Calculated properties

crystal & space group & case & method & surface energy σ [J/m^2] \\
\hline
AgP$_3$ & I$\bar{4}$2d & (101) face & r²SCAN & 0.50 \\